With r²SCAN+rVV10, we obtain for diamond(111), with one H on each top C atom, after replacing 9.1 H per nm² by Cl (0.88 nm² cell) (remark: this method missed its lab check on level shifts) an Ev of the slab's upper half relative to E_vac of -6.04 eV and an E_CBM − E_vac for the slab's top half of -1.86 eV.
Calculations on Ge(100)-(2×1), with one H on each dimer atom, after replacing 4.7 H per nm² by F (1.28 nm² cell) with r²SCAN+rVV10 (remark: this method missed its lab check on level shifts) yield an Ev of the slab's upper half relative to E_vac of -6.65 eV and an E_CBM − E_vac for the slab's top half of -5.29 eV.
With r²SCAN+rVV10, we obtain for Br-adsorbed GaAs(110) (θ = 3.0 Br/nm², initially adsorbate-free surface) (1.35 nm² cell) (remark: a rebuilt layer, which a real surface needn't reach; this method missed its lab check on level shifts) an Ev of the slab's upper half relative to E_vac of -5.95 eV and an E_CBM − E_vac for the slab's top half of -4.76 eV.
Calculations on restructured low-cristobalite SiO₂(101) carrying NH₂, after uptake of 4.9 HF nm⁻² (1.63 nm² cell) with r²SCAN+rVV10 (remark: the surface is metastable, as it has a lower form) yield an Ev of the slab's upper half relative to E_vac of -6.14 eV and an E_CBM − E_vac for the slab's top half of -0.49 eV.
With HSE06//r²SCAN+rVV10, we obtain for fluorinated monoclinic ZrO2(001), with 7.5 bridging F per nm², after replacing 1.9 O per nm² by 2 F each (1.07 nm² cell) (remark: a rebuilt layer, which a real surface needn't reach) an Ev of the slab's upper half relative to E_vac of -9.72 eV and an E_CBM − E_vac for the slab's top half of -4.07 eV.
With HSE06//r²SCAN+rVV10, we obtain for 4H polytype SiC(112̄0), adsorbed O coverage 22.4 nm⁻² on the initially clean surface (1.07 nm² cell) (remark: a lower structure may exist; a rebuilt layer, which a real surface needn't reach; r2SCAN+rVV10 missed its lab check on level shifts) an Ev of the slab's upper half relative to E_vac of -7.86 eV and an E_CBM − E_vac for the slab's top half of -4.36 eV.
Calculations on the surface obtained from bare amorphous Al₂O₃ by removing 2.7 O per nm² and filling the vacated sites with S (1.11 nm² cell) with HSE06//r²SCAN+rVV10 (remark: a rebuilt layer, which a real surface needn't reach; one patch of a glass that a learned potential made) yield an Ev of the slab's upper half relative to E_vac of -7.57 eV and an E_CBM − E_vac for the slab's top half of -3.37 eV.
Calculations on rearranged a-Si₃N₄ with F and NH, loaded with 5.2 adsorbed HF per nm² (1.16 nm² cell) with r²SCAN+rVV10 (remark: a rebuilt layer, which a real surface needn't reach; one patch of a glass that a learned potential made) yield an Ev of the slab's upper half relative to E_vac of -5.18 eV and an E_CBM − E_vac for the slab's top half of -0.97 eV.
With HSE06//r²SCAN+rVV10, we obtain for Si(111) slab with Br surface coverage of 1.3 atoms per square nanometre, built from the bare (2×2) surface with adatoms and rest atoms (1.53 nm² cell) (remark: r2SCAN+rVV10 missed its lab check on level shifts) an Ev of the slab's upper half relative to E_vac of -4.95 eV and an E_CBM − E_vac for the slab's top half of -4.43 eV.